{"compound": "Cu1 Rb1 S1", "space_group": "Pnma, orthorhombic", "method": "r2SCAN+rVV10 shifted to the HSE06 gap", "refractive index at long wavelengths": 1.91, "electronic permittivity": 3.65, "refractive index at 589 nm": 2.02, "birefringence at long wavelengths": 0.290, "birefringence at 589 nm": 0.436, "Abbe number": 8.5}
{"compound": "Cd1 Cu1 Ga1 S3", "space_group": "Cm, monoclinic", "method": "r2SCAN shifted to the HSE06 gap", "refractive index at long wavelengths": 2.52, "electronic permittivity": 6.35, "refractive index at 589 nm": 2.72, "birefringence at long wavelengths": 0.068, "birefringence at 589 nm": 0.252, "onset of direct absorption at 1 per μm [eV]": 1.53}
{"compound": "HfVO4", "space_group": "C2/m", "method": "r2SCAN+U shifted to the HSE06 gap", "refractive index at long wavelengths": 2.05, "electronic permittivity": 4.18, "refractive index at 589 nm": 2.10, "birefringence at long wavelengths": 0.164, "birefringence at 589 nm": 0.181, "Abbe number": 22}
{"compound": "Ac2 Ge1 I2", "space_group": "R-3m, rhombohedral", "method": "r2SCAN+rVV10 shifted to the HSE06 gap", "refractive index at long wavelengths": 3.08, "electronic permittivity": 9.48, "refractive index at 589 nm": 2.41, "birefringence at long wavelengths": 0.577, "birefringence at 589 nm": 0.928, "onset of direct absorption at 1 per μm [eV]": 0.88}
{"compound": "Co1 H6 Na1 Th1", "space_group": "F-43m, cubic", "method": "r2SCAN shifted to the HSE06 gap", "refractive index at long wavelengths": 2.64, "electronic permittivity": 6.99, "refractive index at 589 nm": 3.06, "onset of direct absorption at 1 per μm [eV]": 2.40, "calculated onset above band gap [eV]": 0.45, "onset of direct absorption at 10 per μm [eV]": 2.56}
{"compound": "Cs2MgNp2S6", "space_group": "C2/m", "method": "r2SCAN+rVV10 shifted to the HSE06 gap", "refractive index at long wavelengths": 2.14, "electronic permittivity": 4.57, "refractive index at 589 nm": 2.25, "birefringence at long wavelengths": 0.163, "birefringence at 589 nm": 0.248, "onset of direct absorption at 1 per μm [eV]": 2.57}
{"compound": "Ag1 Sc1 Se2", "space_group": "Cm, monoclinic", "method": "r2SCAN shifted to the HSE06 gap", "refractive index at long wavelengths": 2.98, "electronic permittivity": 8.90, "refractive index at 589 nm": 3.51, "birefringence at long wavelengths": 0.165, "birefringence at 589 nm": 0.227, "onset of direct absorption at 1 per μm [eV]": 2.21}
{"compound": "β-cryolite (Na3AlF6)", "space_group": "Immm, orthorhombic", "method": "r2SCAN shifted to the HSE06 gap", "refractive index at long wavelengths": 1.33, "electronic permittivity": 1.77, "refractive index at 589 nm": 1.34, "birefringence at long wavelengths": 0.000, "birefringence at 589 nm": 0.000, "Abbe number": 110, "expt.": "Na3AlF6 (cryolite): refractive index = 1.338 (at 589 nm, average over directions); Na3AlF6 (cryolite, P21/c): size of the birefringence = 0.001 (single crystal, at 589 nm)"}